Computed values

crystal, space group, case, method, bulk modulus [GPa]
CsKCdPb, #40, -, r²SCAN, 13
RuAgP, #216, -, r²SCAN, 173
Sr2AsI, #166, -, rev-vdW-DF2, 29
Pd6Si, P4/mmm, on the lattice of Au6Si, PBEsol, 76
Mg3HfAu4, #123, -, HSE06, 91
SrLi2Ni, #63, fixed SrLi2Pd cell, r²SCAN, 21
FeCo2S4, #12, -, PBEsol, 121
SrTaAsO6, #149, -, MACE-MPA-0 (machine-learned potential), 94
SrAgAs, #194, -, r²SCAN, 55
YNiIn, #194, -, PET-OMat-S (machine-learned potential), 75
LaY4, #87, -, PET-OMat-S (machine-learned potential), 33
La4Au3Pb, #25, -, HSE06, 61
YScAl6, #123, -, PET-MAD-S 1.6 (machine-learned potential), 75
RuGe, #191, -, PBEsol, 187
HfV3Pb2C2, #156, -, PET-OMAD-S (machine-learned potential), 132
Sc4InGaN2, P-6m2, -, r²SCAN, 113
Ta5Ni, P4/mmm, -, PBEsol, 212
SnNi3, I4/mmm, -, r²SCAN, 185
Hf3PO, #63, -, PBEsol, 184
β-MoGe2, -, -, HSE06, 188
NiCoSn8, #21, -, PET-OMat-S (machine-learned potential), 53
Pb2HfNbO6, #225, -, SevenNet-l3i5 (machine-learned potential), 162
Mg2PdAl, #123, -, r²SCAN, 84
Gd6CoTe2, #189, -, MACE-MPA-0 (machine-learned potential), 59
Pd3Ni5, #123, -, PET-OMat-S (machine-learned potential), 182
BePbN2, #122, -, HSE06, 152
CaTiH4, #166, fixed SrTiH4 cell, PBEsol, 51
Sc3Pt2Ga, Immm, -, SevenNet-0 (machine-learned potential), 112
SiAl2C, #166, -, MACE-MPA-0 (machine-learned potential), 114
SiSb4Se7, #164, fixed SiBi4Se7 cell, BEEF-vdW, 15
La3Hg3Sb4, I-43d, -, PET-OMat-S (machine-learned potential), 56
Nb5WMo4, #123, -, r²SCAN, 228